Task: estimate the r2SCAN result for Cd4HgSeTe4 (space group I4mm) (on the lattice of Pb4HgSeTe4).
Answer: mean distance to the nearest neighbour 2.844 Å and mean distance from the Cd site to its 6 nearest neighbours 3.148 Å

Task: estimate the r2SCAN result for YNi2Zn (space group Pmma) (+3.6% shear strain between [100] and [001]).
Answer: mean distance to the nearest neighbour 2.505 Å, shortest distance from Ni to its first shell of neighbours 2.424 Å and longest distance from Ni to its first shell of neighbours 2.953 Å

Q: What does r2SCAN give for IrMoTaSc (space group F-43m) (in the TiTaMoIr lattice)?
A: The mean distance to the nearest neighbour is 2.730 Å and the mean distance from the Sc site to its 8 nearest neighbours is 2.730 Å.

Q: What does r2SCAN+D3(BJ) give for HfSn3S4Se2Te2 (space group Cm) (-2.4% biaxial strain in the (001) plane, other dimensions held)?
A: The mean distance to the nearest neighbour is 2.608 Å, the shortest distance from Sn to its first shell of neighbours is 2.588 Å and the longest distance from Sn to its first shell of neighbours is 2.884 Å.

Q: What does r2SCAN give for Ga2AlAs3 (space group I-4m2) (+2.4% biaxial strain in the (001) plane, other dimensions held)?
A: The mean distance to the nearest neighbour is 2.493 Å, the shortest distance from Al to its first shell of neighbours is 2.491 Å and the longest distance from Al to its first shell of neighbours is 2.491 Å.

Task: estimate the PBEsol result for CrCdSi4O10 (space group P4/ncc) (in the MgCrSi4O10 lattice).
Answer: mean distance to the nearest neighbour 1.662 Å and mean distance from the Cd site to its 4 nearest neighbours 2.223 Å

Q: What does r2SCAN give for Pt8La2P (space group Amm2) (uniaxial [100] strain of +2.4%, laterally clamped)?
A: The mean distance to the nearest neighbour is 2.583 Å, the shortest distance from P to its first shell of neighbours is 2.235 Å and the longest distance from P to its first shell of neighbours is 2.474 Å.

Q: What does PBEsol give for VGdO3 (space group Pm-3m) (in the PrVO3 lattice)?
A: The mean distance to the nearest neighbour is 2.060 Å and the mean distance from the Gd site to its 12 nearest neighbours is 2.690 Å.